1. tetragonal Na₄NpO₅ (I4/m, no. 87): r2SCAN mass per unit volume 5.28 g/cm³, E_hull (compound itself excluded from the hull) -59 meV atom⁻¹, atomisation energy per atom 4.72 eV per atom
2. rhombohedral SrCaNb₂O₆ (R3, no. 146): PBEsol mass per unit volume 5.05 g/cm³, N(EF) 0.35 per eV per atom
3. orthorhombic TlCdBr₃ (Pnma, no. 62): r²SCAN+rVV10 mass per unit volume 6.28 g/cm³, E_hull (compound itself excluded from the hull) -16 meV atom⁻¹, atomisation energy per atom 2.66 eV per atom
4. hexagonal Zr₃Nb₂Si₃ (P6₃/mcm, no. 193): PBE mass per unit volume 6.27 g/cm³, E_hull (compound itself excluded from the hull) -13 meV atom⁻¹, atomisation energy per atom 6.59 eV per atom, N(EF) 0.61 per eV per atom
5. cubic YNi₃Be (Pm-3m, no. 221): r2SCAN mass per unit volume 6.79 g/cm³, E_hull (compound itself excluded from the hull) 219 meV atom⁻¹, atomisation energy per atom 4.56 eV per atom, N(EF) 0.86 per eV per atom
6. rhombohedral La₂NiCoO₆ (R-3, no. 148): r2SCAN mass per unit volume 7.19 g/cm³, E_hull (compound itself excluded from the hull) -13 meV atom⁻¹, atomisation energy per atom 5.96 eV per atom
7. triclinic Cu₂ZnTcO₆ (P-1, no. 2): r2SCAN mass per unit volume 6.13 g/cm³, E_hull (compound itself excluded from the hull) 132 meV atom⁻¹, atomisation energy per atom 4.38 eV per atom, N(EF) 0.16 per eV per atom
8. Mn2FeWO6 (R3): r2SCAN mass per unit volume 6.72 g/cm³, E_hull (compound itself excluded from the hull) 78 meV atom⁻¹, atomisation energy per atom 5.59 eV per atom
9. NiAs-type VS (P6₃/mmc, no. 194), spin-unpolarized: r2SCAN mass per unit volume 5.21 g/cm³, atomisation energy per atom 4.82 eV per atom, N(EF) 0.73 per eV per atom; vs lab value: VS (hexagonal, P63/mmc): density 4.89 g/cm³ (theoretical density)
10. monoclinic KSc₂InS₄ (P2/m, no. 10): r²SCAN+rVV10 mass per unit volume 3.44 g/cm³, E_hull (compound itself excluded from the hull) 29 meV atom⁻¹, atomisation energy per atom 4.81 eV per atom
11. orthorhombic Ca₃Er₄Rh₂Po₂ (Imm2, no. 44): r2SCAN mass per unit volume 7.55 g/cm³, E_hull (compound itself excluded from the hull) 190 meV atom⁻¹, N(EF) 0.61 per eV per atom
12. monoclinic LaPaSe₄ (P2/m, no. 10): r²SCAN+rVV10 mass per unit volume 5.87 g/cm³, E_hull (compound itself excluded from the hull) 96 meV atom⁻¹, atomisation energy per atom 5.43 eV per atom
13. rhombohedral Li₂Th₃P₄ (R-3m, no. 166): r²SCAN+rVV10 mass per unit volume 6.83 g/cm³, E_hull (compound itself excluded from the hull) 11 meV atom⁻¹, atomisation energy per atom 5.52 eV per atom, N(EF) 0.37 per eV per atom
14. tetragonal LaMnCuGa₂ (I-4m2, no. 119): r2SCAN mass per unit volume 6.80 g/cm³, atomisation energy per atom 3.80 eV per atom, N(EF) 0.431 per eV per atom
15. monoclinic Np₂Pu₃Nb₂O₁₂ (C2/m, no. 12): r2SCAN mass per unit volume 9.58 g/cm³, E_hull (compound itself excluded from the hull) 16 meV atom⁻¹, atomisation energy per atom 6.77 eV per atom, N(EF) 0.52 per eV per atom
16. hexagonal RbBaBi (P-62m, no. 189): r²SCAN+rVV10 mass per unit volume 5.18 g/cm³, E_hull (compound itself excluded from the hull) 86 meV atom⁻¹, atomisation energy per atom 2.71 eV per atom